Calculated properties

We ran transition-state theory on rev-vdW-DF2//r2SCAN+rVV10 on the reaction O-H* + Hf(MeCp)2Me2 → O-Hf(MeCp)2Me* + CH4 (Hf(MeCp)2Me2 = dimethylbis(methylcyclopentadienyl)hafnium) on amorphous Ta2O5 surface with an OH density of 4.7 nm⁻² (cell footprint 1.27 nm², gas pressure set to 10 Pa) (remark: this method missed its lab check on sticking probabilities; one patch of a glass that a learned potential made; the saddle covers only part of the step; the slab has a lower form) and found that its Arrhenius activation energy Ea with the adsorbed state as initial state, T = 250 °C is 0.24 eV, its log10 of the first-order rate constant for reaction of the adsorbed species, in s⁻¹, at 250 °C is 9.8, its common logarithm of the rate coefficient for the reverse process (per second) at 250 °C is -9.5 and its decadic logarithm of the reaction probability per incident molecule at 250 °C is 0.0. We ran r2SCAN-D4//ωB97X-D3(BJ) on the gas-phase dissociation ZnEt2(thf) → ZnEt(thf) + C2H5 (thf: tetrahydrofuran) (remark: not checked against measurements) and found that its dissociation energy at 0 K is 2.65 eV. We ran DFT-r2SCAN on vacancy-compensated Sc-doped Pca2₁ HfO2, Sc on 18.8% of cation sites and vacancies on 4.69% of O sites (zero external stress, one Hf26Sc6O61 SQS supercell, one domain, index 1 for the long axis and 3 for the polar axis, pointing along P relative to fluorite) (remark: not checked against measurements; the polar phase is strongly distorted; a more distorted form of the stress-free polar phase is lower) and found that its C11 is 332 GPa, its C22 is 391 GPa, its C33 is 408 GPa, its C23 is 126 GPa, its C13 is 93 GPa and its C12 is 123 GPa. We ran harmonic transition-state theory on RPBE//rev-vdW-DF2 on the reaction AlHF* → AlF* + H* on Al-terminated Al3Ta(110) (remark: the saddle has no imaginary mode on a rigid slab) and found that its log10 of the forward rate constant in s⁻¹ at 200 °C is 8.5, its log10 of the forward rate constant in s⁻¹ at 300 °C is 9.3, its log10 of the forward rate constant in s⁻¹ at 400 °C is 9.9 and its log10 kb (s⁻¹ per site, unit coverages) at 300 °C is 12.8. We ran PBE0-D3(BJ)//ωB97X-D3(BJ) on the gas-phase ion-pair formation e⁻ + InCl3(PMe3) → InCl3⁻ + PMe3⁺ + e⁻ (remark: not checked against measurements) and found that its 0 K thermochemical threshold energy is 6.72 eV. When a complex of a N vacancy and C replacing N in beta-silicon nitride (charge +1, spin 1/2, on the N site with 3 Si at a mean 1.74 Å and the N site with 3 Si at a mean 1.74 Å, about C1 symmetry, nucleus: Si with 3 N at 1.73 to 1.75 Å and 1 C at 1.85 Å, 1.85 Å from the atom with the most spin) is calculated with DD-PBE0 on HSE06 geometries (remark: this charge is never the stable one), the spin density integrated over the atom's Voronoi cell is 0.013 electrons. We ran harmonic transition-state theory on r2SCAN+rVV10//rev-vdW-DF2 on CF2CCHC(CF2)OH* → CF2CCHC(CF2)O* + H* on the Al-terminated θ-CuAl2(001) surface (remark: the same calculation in rev-vdW-DF2 missed its lab check on barriers) and found that its log10 of the forward rate constant in s⁻¹ at 200 °C is 5.9, its log10 of the forward rate constant in s⁻¹ at 300 °C is 7.2, its log10 of the forward rate constant in s⁻¹ at 400 °C is 8.1, its log10 kb (s⁻¹ per site, unit coverages) at 300 °C is -0.1 and its log10 of the reaction probability per gas-surface collision at 300 °C is 0.0. When the intermediate in the aqueous cleavage of the Ta-N bond of TaO(OH)2-NHTaO(OH)2 (a cluster model of the oxidised surface of a nitride of Ta) by F⁻ (3 further explicit waters, etchant at 1 mol/L, a path on which the metal first binds the new group; at this point: with the bond whole and a new group other than water on the metal) is calculated with ωB97M-V/SMD//B3LYP-D4, the Ta-N Wiberg bond order (bond to the leaving group) is 0.45, the charge of the central Ta in Knizia's intrinsic atomic orbital scheme is 1.98 e, the IAO charge q(N) of the leaving atom is -0.95 e and the Wiberg bond index (WBI) for the new Ta-F bond is 0.58. We ran transition-state theory on r2SCAN+rVV10 on RuO4 adsorbed on a full inhibitor layer of pyridine (bound by pyridine → C5H4N* + ½ H2; 4.5 per nm²), less one molecule per cell, on clean (100) surface of TiN (simulation cell cross-section 1.78 nm²) (remark: not checked against measurements; its electronic state is in doubt; with estimated vibrations) and found that its activation energy for molecular desorption from the Arrhenius equation at 250 °C is 5.67 eV, its lg(A/s⁻¹) for desorption of the undissociated molecule, T = 250 °C is 17.8, its lg(k_des/s⁻¹), molecular desorption, T = 150 °C is -49.7, its lg(k_des/s⁻¹), molecular desorption, T = 250 °C is -36.8 and its lg(k_des/s⁻¹), molecular desorption, T = 350 °C is -28.1. We ran r2SCAN+rVV10 on HfO2 (polar orthorhombic, No. 29) doped with Ga and Ta on 12.5% and 12.5% of the cation sites respectively (zero stress, one Hf24Ga4Ta4O64 special quasirandom structure (SQS)) (remark: not checked against measurements) and found that its average high-frequency dielectric constant ε∞ is 4.80. When a surface Ru atom (bonded to 9 Ru, and to F of the adsorbate; 1.2 Å below the adsorbate-free surface's top heavy atom; one of 3 alike) beside reacted SF6 (split into F3S (with no bond to the surface) and 3 × F (on Ru)) on O-precovered Ru(0001) (0.25 ML, hcp sites, 2×2) (adsorbate coverage of 0.99 per nm²) is calculated with r2SCAN+rVV10 (remark: other products may be lower), the d_min(Ru–Ru) is 2.55 Å, the longest Ru–Ru bond length is 2.77 Å and the substrate–adsorbate bond distance d(Ru–F) is 2.08 Å. When Al replacing Hf in HfO2 (hafnium oxide) [Pca2_1, no. 29] (defect charge 0, electron spin 1/2, point symmetry ~C1) is calculated with DFT-HSE06 (remark: a lower, rearranged state exists; the electron may be partly the host's own), the integrated spin density summed over all Al sites is -0.01 electrons, the integrated spin density summed over all Hf sites is -0.02 electrons and the integrated spin density summed over all O sites is 1.03 electrons. When the gas-phase reaction CH3C(O)CHCO → OCCHCO + CH3 is calculated with r2SCAN-D4//PBE0-D3(BJ) (remark: not checked against measurements), the ΔrH(298 K) is 316.8 kJ/mol. When oxygen vacancy in low-density amorphous InGaZnO4 (5.24 g/cm³) (168-atom supercell, sample 8) is calculated with HISS (remark: a learned potential made the glass; not checked against measurements), the percolation barrier for migration, referenced to the deepest site, charge +2 is 1.83 eV. When the gas-phase dissociative electron attachment e⁻ + SiMe3I → SiMe2I⁻ + CH3 is calculated with PBE0-D3(BJ)//ωB97X-D3(BJ) (remark: not checked against measurements), the 0 K thermochemical threshold energy is 2.07 eV. We ran HSE06 on r2SCAN geometries on an O atom (bonded to 1 In and 3 Zn at 1.95 to 2.15 Å) in amorphous InZnO_x (In/Zn = 1/3) (quenched sample no. 4, free of defects) (remark: such values missed their lab check; a learned potential made the glass; the sign means little, as η is near 1) and found that its ¹⁷O quadrupole coupling C_Q (eQV_zz/h) is 2.08 MHz. We ran PBEsol on HSE06 geometries on a complex of H at an interstitial site and Ag on a lattice site in diamond cubic silicon (charge -1, spin 1/2, about Cs symmetry, nucleus: Si with 3 Si at 2.32 to 2.36 Å and 1 Ag at 2.46 Å, with the most spin, mean of 2 alike) (remark: not fully relaxed; the isotropic part lacks core polarization) and found that its ²⁹Si Fermi contact term is -94.5 MHz and its axial component b of the ²⁹Si hyperfine tensor (A∥ = a + 2b) is -20.4 MHz. When an O atom (bonded to 1 In, 1 Ga and 2 Zn; to 1 In and 2 Zn without the defect; 2.63 Å from the defect) at interstitial H (charge -1; as H on metal; nearest metals In at 1.9 Å, In at 2.0 Å, Zn at 3.1 Å, Zn at 3.3 Å and Zn at 3.5 Å) in non-crystalline In–Ga–Zn oxide with [In]:[Ga]:[Zn] = 2:1:2 is calculated with DFT-r2SCAN (remark: such values missed their lab check; a learned potential made the glass; usually not the lowest form at this charge; includes a lasting rearrangement of the glass; the sign means little, as η is near 1), the ¹⁷O quadrupole coupling C_Q (eQV_zz/h) is 1.28 MHz and the quadrupolar asymmetry parameter ηQ is 1. When O_i in a-In-Ga-O (In:Ga = 2:1) (q = -1, d(O–In) = 2.08, 2.15, 2.25 Å) is calculated with DFT-r2SCAN (remark: a learned potential made the glass; a lower form of another sort isn't counted; the holes would rather be in the valence band), the net atomic charge of that O from Bader analysis is -1.11 e. We ran LAK on r2SCAN geometries on a Ga atom (bonded to 4 O; 3.57 Å from the defect) at interstitial H (charge -1; as a hydroxyl; nearest metals Zn at 2.5 Å, Zn at 2.6 Å, Zn at 2.7 Å, Zn at 3.0 Å and Zn at 3.0 Å) in amorphous GaZnO_x (Ga/Zn = 1/5) (remark: such values missed their lab check; a learned potential made the glass; it may ionize in a larger cell; metals trap two of the electrons, and in HSE06 such forms are almost never as stable as charge +1) and found that its nuclear quadrupole coupling constant C_Q of ⁷¹Ga is -12.1 MHz. When the recoil ejection of F from the surface of fluorinated monoclinic ZrO2(001), with 7.5 bridging F per nm² (PKA: outermost F with 2 F–Zr bonds to the surface, direction: outward normal, cell: 1.07 nm², temperature: 0 K) is calculated with DFT-r2SCAN, the mean length of its F-Zr bonds to the surface (before the kick) is 2.12 Å, the q(F) of the kicked atom (Bader partitioning, before recoil) is -0.75 e and the average QTAIM charge of the Zr atoms directly bonded to it before the impulse is 2.67 e. When a 3-layer stack of BN in Ab Ca Ac stacking (site order: bottom to top, uppercase = anion) is calculated with optB86b-vdW (remark: not checked against measurements), the interlayer spacing between layers 1 and 2 from the bottom (nearest atomic planes) is 3.256 Å and the interlayer spacing between layers 2 and 3 from the bottom (nearest atomic planes) is 3.272 Å. We ran optB88-vdW//r2SCAN+rVV10 on an inhibitor layer of trimethoxy(phenyl)silane (bound by SiPh(OMe)3 → SiC9H13O3* + ½ H2) on clean Cu(111) surface (simulation cell cross-section 1.48 nm²) (remark: r2SCAN+rVV10 missed its lab check on layers' densities and losses; the full layer is unfavourable at 200 °C and 100 Pa; this layer may not form) and found that its ΔE_rxn per added molecule, 1.3 → 2 nm⁻² is -0.19 eV and its ΔE_rxn per added molecule, 2 → 2.7 nm⁻² is 0.25 eV. When the reaction P-O + NH3 → P-NH2 + H-O of one molecule with one P-O bond in phosphosilicate glass with one P to eight Si (modelled as Si32P4O74) (at one 1.56 Å bond picked as typical, with the attacked P bonded to 4 O, and the leaving O to 1 P and 1 Si at an angle of 143° to the bond) is calculated with rev-vdW-DF2 on r2SCAN+rVV10 geometries (remark: not checked against measurements; the glass is a bond-switching model; other bonds change too), the initial-state energy (molecule next to the bond) referenced to the free gas and the bare glass is -0.57 eV. When Sb replacing In in wurtzite indium nitride [P6_3mc, no. 186] (charge state +2, free-carrier scattering neglected, defect concentration 1 × 10²⁰ cm⁻³, directionally averaged) is calculated with HSE06 (partly with r2SCAN force constants) + T-matrix and Boltzmann transport (remark: the same calculation in r2SCAN missed its lab check on dopants that give free carriers), the κL (300 K, defect mass perturbation only) is 131 W/m-K. We ran r2SCAN-D4//ωB97X-D3(BJ) on the gas-phase dissociative ionization e⁻ + Co(PF3)2 → Co(PF3) + PF3⁺ + 2 e⁻ (remark: not checked against measurements; the double hybrid and the other functionals disagree) and found that its 0 K thermochemical threshold energy is 12.70 eV. When SrTiO3 with the perovskite structure ((111) film at 0% biaxial strain, space group Cc, pseudocubic axes a ≤ b ≤ c) is calculated with DFT-PBEsol (remark: the same calculation in PBEsol on the r2SCAN+rVV10 structure missed its lab check; its symmetry isn't settled), the electronic contribution to the permittivity along a is 6.15, the ε∞ along b is 6.18 and the optical permittivity ε∞ along c is 6.16. We ran ωB97M(2)//PBE0-D3(BJ) on the gas-phase reaction CH3NC(CH3)NCH2 → CH3NCCH2 + CH2NH (remark: the same calculation in ωB97M-V missed its lab check on main-group barriers) and found that its single-step activation enthalpy at 298 K is 313.0 kJ/mol. When polar orthorhombic (Pca21) ZrO2 with C on 3.12% of the cation sites (stress-free, one quasi-random Zr31CO64 cell, uniform polarization reversal with oxygen crossing the cation planes, through Pbcm) is calculated with r2SCAN+rVV10, the transition-state cell volume normalised by the number of cation sites is 33.37 Å3 and the calculated Eg (at the transition state) is 3.79 eV. When a single N-for-O substitution in an amorphous oxide with cation composition In:Ga:Zn = 1:3:2 (at an O site with original bond lengths of 1.82 and 1.88 Å (Ga–O) and 1.94 Å (Zn–O)) is calculated with DFT-r2SCAN (remark: a learned potential made the glass; not checked against measurements, and a related check on crystals missed; one site in one model), the transition level ε(-/+) measured from the VBM is 0.66 eV. When the reaction HfCpCl3 → C5H4Cl3Hf* + H* (by C-H scission; HfCpCl3 = trichloro(cyclopentadienyl)hafnium) at a full inhibitor layer of aniline (bound by aniline → C6H6N* + ½ H2; 2.0 per nm²) on clean W(110) surface (cell footprint 1.48 nm², gas pressure set to 10 Pa) is calculated with transition-state theory on optB88-vdW//r2SCAN+rVV10 (remark: not checked against measurements; assumes that the H is carried off; with estimated vibrations), the log10(net TOF / s⁻¹) at 150 °C, without competing reactions is 1.4, the log10(net TOF / s⁻¹) at 250 °C, without competing reactions is 0.8 and the log10(net TOF / s⁻¹) at 350 °C, without competing reactions is 0.4. When a Si dangling bond (three O back bonds) near the SiO2/Si(001) interface (model 2) (2.6 Å into the amorphous SiO2 from interface 1, total charge 0, reaction: Si-H + NH3 → Si-NH2 + H2) is calculated with r2SCAN+rVV10 + transition-state theory with a kT/h prefactor (remark: one path at one site in one model; not checked against measurements), the log10 of the zero-point-energy-corrected forward reaction frequency in Hz (s⁻¹) at 125 °C is -12.3, the log10 of the zero-point-energy-corrected forward reaction frequency in Hz (s⁻¹) at 400 °C is -1.8, the log10 kr (s⁻¹, ZPE-corrected, T = 125 °C) is -17.7 and the log10 kr (s⁻¹, ZPE-corrected, T = 400 °C) is -4.9.